Simulation summary

formula & space group & case & method & remark & formation energy [eV] \\
\hline
Sc3Cd2InO8 & Cm, no. 8 & neutral Li in an interstitial position (Li_{i}), 28 atoms per supercell, pure elements as reference & SevenNet-l3i5 (machine-learned potential) & - & -0.54 \\
Hf3Rh3Ni2B & P-62m, no. 189 & neutral Rh-on-Ni antisite (Rh_{Ni}), 27 atoms per supercell, pure elements as reference & DFT-HSE06 & doubtful: it includes the strain energy of another functional's geometry & -0.34 \\
Y2NiAl8 & P4/mmm, no. 123 & neutral Ni-on-Al antisite (Ni_{Al}) (site 3 of 3), 33 atoms per supercell, pure elements as reference & DFT-PBEsol & - & 0.30 \\
Sc2MnPt9 & P4/mmm & neutral Mn-on-Sc antisite, 24-atom cell, from the pure elements & DFT-r2SCAN & doubtful: it includes the strain energy of another functional's geometry & 2.38 \\
Ba2Sr7 & P-3m1 & neutral Sr vacancy (next to 3 Ba and 5 Sr), 36-atom cell, Ba-rich & DFT (LDA) & doubtful: it includes the strain energy of another functional's geometry & 2.16 \\
Ba6GaSb2 & P31m, no. 157 & neutral H in an interstitial position (H_{i}), 27 atoms per supercell, pure elements as reference & DFT-HSE06 & doubtful: it includes the strain energy of another functional's geometry & -0.98 \\
MgZn3Si2O8 & Imm2, no. 44 & neutral Si-on-Zn antisite (Si_{Zn}) (4-fold site), 28 atoms per supercell, pure elements as reference & r²SCAN+rVV10 & - & 2.93 \\
Al3As2Sb & P1 & neutral Al vacancy (site 3 of 6), 24-atom cell, from the pure elements & DFT-PBEsol & doubtful & 3.02 \\